Calculations on HfZrTiN3 (I4mm) with PBEsol+SOC yield a density of states within about 0.2 eV of the Fermi level of 0.340 states/eV per atom. With PBEsol, we obtain for HfNbC2 (P4/mmm) a density of states within about 0.2 eV of the Fermi level of 0.298 states/eV per atom, a mean Fermi velocity of 7.073 10⁵ m/s, a shear modulus (Hill average) of 206.2 GPa, a Young's modulus (Hill average) of 498.2 GPa, an elastic constant C11 of 544.3 GPa and an elastic constant C12 of 188.6 GPa. Calculations on orthorhombic RuW₂MoC₄ (Pmm2) (on the lattice of TaW2MoC4) with PBEsol yield a density of states within about 0.2 eV of the Fermi level of 0.395 states/eV per atom. Calculations on hexagonal Be (P6₃/mmc) (+2.4% uniaxial strain along [0001], other dimensions held) with r²SCAN yield a density of states within about 0.2 eV of the Fermi level of 0.053 states/eV per atom, a Drude plasma energy (mean over directions) of 5.486 eV, a Drude plasma energy (in the basal plane) of 5.897 eV, a Drude plasma energy (along c) of 4.553 eV, a resistivity times mean free path, ρλ (mean over directions) of 21.85 10⁻¹⁶ Ω m² and a resistivity times mean free path, ρλ (in the basal plane) of 19.38 10⁻¹⁶ Ω m². With PBEsol, we obtain for monoclinic TiMo (P2₁/m) a density of states within about 0.2 eV of the Fermi level of 1.134 states/eV per atom, a mean Fermi velocity of 3.295 10⁵ m/s, a Drude plasma energy (mean over directions) of 5.316 eV and a resistivity times mean free path, ρλ (mean over directions) of 7.426 10⁻¹⁶ Ω m². With revPBE+D3(BJ), we obtain for NaAg2 (Fd-3m) a density of states within about 0.2 eV of the Fermi level of 0.273 states/eV per atom. Calculations on half-Heusler MgAgSb with revTPSS yield a density of states within about 0.2 eV of the Fermi level of 0.162 states/eV per atom and a mean Fermi velocity of 7.119 10⁵ m/s. Calculations on ScGa2YN4 (Cmmm) with r²SCAN yield a density of states within about 0.2 eV of the Fermi level of 0.071 states/eV per atom. With PBE, we obtain for blue gold (AuIn₂) a density of states within about 0.2 eV of the Fermi level of 0.349 states/eV per atom and a mean Fermi velocity of 11.33 10⁵ m/s. Calculations on LuRu (Pm-3m) with r²SCAN yield a density of states within about 0.2 eV of the Fermi level of 0.937 states/eV per atom and a mean Fermi velocity of 5.314 10⁵ m/s. With rev-vdW-DF2, we obtain for trigonal CaCu₂Sb₂ (P3̄m1) a density of states within about 0.2 eV of the Fermi level of 0.361 states/eV per atom. Calculations on cubic Pt (Fm3̄m) (+1.5% uniaxial strain along [110]) with LDA yield a density of states within about 0.2 eV of the Fermi level of 1.711 states/eV per atom, a mean Fermi velocity of 4.472 10⁵ m/s, a Drude plasma energy (mean over directions) of 9.046 eV, a resistivity times mean free path, ρλ (mean over directions) of 3.412 10⁻¹⁶ Ω m², an energy relative to the unstrained cell of 1.837 meV/atom and a uniaxial stress, positive in tension of 2.545 GPa. Experimentally, unstrained Pt (Fm-3m) has a plasma energy of 5.1 eV. Calculations on cubic InSe (Fm3̄m) (on the lattice of InTe) with PBEsol yield a density of states within about 0.2 eV of the Fermi level of 0.600 states/eV per atom and a mean Fermi velocity of 7.106 10⁵ m/s. Calculations on D022 VAl3 (I4/mmm) (-2.4% uniaxial strain along [110], other dimensions held) with r²SCAN (remark: doubtful) yield a density of states within about 0.2 eV of the Fermi level of 0.151 states/eV per atom. With PBE, we obtain for tetragonal Pt₂Si (+0.5% biaxial strain in the (001) plane) a density of states within about 0.2 eV of the Fermi level of 0.261 states/eV per atom, a mean Fermi velocity of 10.04 10⁵ m/s, an energy relative to the unstrained cell of 0.769 meV/atom and a mean in-plane stress, positive in tension of 1.480 GPa. With LDA, we obtain for rhombohedral Sb (R-3m) (remark: doubtful) a density of states within about 0.2 eV of the Fermi level of 0.087 states/eV per atom. With PBEsol, we obtain for trigonal NiAl₂ (P3̄m1) a density of states within about 0.2 eV of the Fermi level of 0.406 states/eV per atom and a mean Fermi velocity of 5.972 10⁵ m/s. Calculations on hexagonal Ni₃N (P6₃22) with r²SCAN yield a density of states within about 0.2 eV of the Fermi level of 0.527 states/eV per atom. With PBEsol, we obtain for tetragonal PtAl (I4₁/amd) a density of states within about 0.2 eV of the Fermi level of 0.194 states/eV per atom, a mean Fermi velocity of 9.931 10⁵ m/s, a Drude plasma energy (mean over directions) of 5.987 eV, a Drude plasma energy (in the basal plane) of 6.581 eV, a Drude plasma energy (along c) of 4.571 eV and a resistivity times mean free path, ρλ (mean over directions) of 14.21 10⁻¹⁶ Ω m². Calculations on B2 TiRu (Pm3̄m) with WC yield a density of states within about 0.2 eV of the Fermi level of 0.255 states/eV per atom, a mean Fermi velocity of 7.346 10⁵ m/s, a Drude plasma energy (mean over directions) of 4.986 eV and a resistivity times mean free path, ρλ (mean over directions) of 14.42 10⁻¹⁶ Ω m². With PBE, we obtain for L12 ScPt3 (Pm-3m) (+4.5% uniaxial strain along [001]) a density of states within about 0.2 eV of the Fermi level of 0.687 states/eV per atom and a mean Fermi velocity of 3.823 10⁵ m/s. Calculations on MoSi2-type Ti2Pd (I4/mmm) (+1.5% biaxial strain in the (001) plane, other dimensions held) with PBEsol yield a density of states within about 0.2 eV of the Fermi level of 0.634 states/eV per atom, a mean Fermi velocity of 4.149 10⁵ m/s, a Drude plasma energy (mean over directions) of 4.441 eV, a Drude plasma energy (in the basal plane) of 4.697 eV, a Drude plasma energy (along c) of 3.879 eV and a resistivity times mean free path, ρλ (mean over directions) of 11.34 10⁻¹⁶ Ω m². With PBEsol, we obtain for TiB2 (P6/mmm) (on the lattice of ZrB2) a density of states within about 0.2 eV of the Fermi level of 0.157 states/eV per atom, a mean Fermi velocity of 4.234 10⁵ m/s, a Drude plasma energy (mean over directions) of 3.344 eV, a Drude plasma energy (in the basal plane) of 3.378 eV, a resistivity times mean free path, ρλ (mean over directions) of 24.62 10⁻¹⁶ Ω m² and a resistivity times mean free path, ρλ (in the basal plane) of 23.70 10⁻¹⁶ Ω m². Calculations on TiH2 (I4/mmm) (on the lattice of HfH2) with LDA yield a density of states within about 0.2 eV of the Fermi level of 0.338 states/eV per atom, a mean Fermi velocity of 2.671 10⁵ m/s, a shear modulus (Hill average) of 39.46 GPa, a Young's modulus (Hill average) of 98.19 GPa, an elastic constant C11 of 141.6 GPa and an elastic constant C12 of 31.90 GPa. Calculations on trigonal VNbC (P3m1) (on the lattice of TaNbC) with PBEsol yield a density of states within about 0.2 eV of the Fermi level of 0.679 states/eV per atom, a shear modulus (Hill average) of 62.64 GPa, a Young's modulus (Hill average) of 160.8 GPa, an elastic constant C11 of 289.9 GPa, an elastic constant C12 of 69.40 GPa and an elastic constant C13 of 40.94 GPa. With PBEsol+SOC, we obtain for hexagonal NbP (P6̄m2) a density of states within about 0.2 eV of the Fermi level of 0.292 states/eV per atom and a mean Fermi velocity of 3.005 10⁵ m/s. With r²SCAN, we obtain for hexagonal HfWNb₂N₄ (P6̄m2) a density of states within about 0.2 eV of the Fermi level of 0.360 states/eV per atom, a shear modulus (Hill average) of 182.1 GPa, a Young's modulus (Hill average) of 460.6 GPa, an elastic constant C11 of 599.3 GPa, an elastic constant C12 of 209.2 GPa and an elastic constant C13 of 177.6 GPa. With LDA, we obtain for orthorhombic CuAl₃ (Cmmm) a density of states within about 0.2 eV of the Fermi level of 0.338 states/eV per atom and a mean Fermi velocity of 10.48 10⁵ m/s. With PBEsol, we obtain for rock-salt TiC (-0.5% uniaxial strain along [111]) a density of states within about 0.2 eV of the Fermi level of 0.150 states/eV per atom, a Drude plasma energy (mean over directions) of 3.612 eV, a Drude plasma energy (in the basal plane) of 3.582 eV, a Drude plasma energy (along c) of 3.672 eV, a resistivity times mean free path, ρλ (mean over directions) of 23.53 10⁻¹⁶ Ω m² and a resistivity times mean free path, ρλ (in the basal plane) of 24.19 10⁻¹⁶ Ω m². Calculations on rock-salt TaC (Fm-3m) (at 5 GPa) with PBEsol yield a density of states within about 0.2 eV of the Fermi level of 0.306 states/eV per atom, a mean Fermi velocity of 9.762 10⁵ m/s, a shear modulus (Hill average) of 239.6 GPa, a Young's modulus (Hill average) of 590.5 GPa, an elastic constant C11 of 828.7 GPa and an elastic constant C12 of 137.2 GPa. Measurements on TaC (B1, Fm-3m) at ambient pressure find a C11 of 595 GPa (single crystal, ultrasonics) and a C12 of 150 GPa (single crystal, neutron data). Measurements on TaC (Fm-3m) at ambient pressure find a shear modulus of 221 GPa and a Young's modulus of 538 GPa (polycrystal, 298 K, C/Ta 0.994, adjusted to zero porosity). With LAK, we obtain for CsCl-type SbIn (Pm-3m) a density of states within about 0.2 eV of the Fermi level of 0.588 states/eV per atom and a mean Fermi velocity of 10.91 10⁵ m/s. Calculations on AlNbCP (P3m1) with PBEsol yield a density of states within about 0.2 eV of the Fermi level of 0.352 states/eV per atom, a mean Fermi velocity of 5.351 10⁵ m/s, a shear modulus (Hill average) of 48.42 GPa, a Young's modulus (Hill average) of 130.1 GPa, an elastic constant C11 of 228.8 GPa and an elastic constant C12 of 164.6 GPa.